DFT results

| compound | space group | system | functional | remark | result |
|---|---|---|---|---|---|
| FeNi3Ga12 | Amm2, #38 | - | MACE-MPA-0 (machine-learned potential) | - | transverse speed of sound in a polycrystal 2.390 km/s; elastic Debye temperature 313.7 K |
| ZrTaRu | I4mm, #107 | - | HSE06 hybrid DFT | doubtful: it includes the strain energy of another functional's geometry | energy of formation -0.5 eV/atom |
| (1 0 0)-oriented In2Ga2AlSb5 surface | I-4m2, #119 | 4.4 Å thin film | HSE06 hybrid DFT | - | electron affinity 3.7 eV |
| KRb5Au2Br4 | C2/m, #12 | - | HSE06 hybrid DFT | - | shear modulus (Hill average) 6.12 GPa; Young's modulus (Hill average) 15.57 GPa; energy of mixing from Rb3AuBr2 and K3AuBr2 in the Immm structure 1.786 meV/atom; Poisson's ratio (Hill average) 0.273; longitudinal speed of sound in a polycrystal 2.258 km/s; transverse speed of sound in a polycrystal 1.262 km/s |
| Ta3ReSe8 | Imm2 | neutral Se vacancy (site 1 of 4), 24-atom cell | optPBE-vdW | - | density of states within about 0.4 eV of the Fermi level 0.485 states/eV per atom |
| MnPt3 | P63/mmc | (0001) surface, 9.0 Å film | HSEsol | - | net moment 1.3 μB/atom |
| chalcopyrite lithium aluminum telluride | - | - | HSEsol | - | computed widest gap near the Fermi level 2.968 eV; computed gap between filled and empty levels 2.968 eV |
| (1 0 0)-oriented Mg2Ag2In surface | P4/mbm, #127 | 11.3 Å thin film | r2SCAN meta-GGA | - | surface energy 0.9 J/m2 |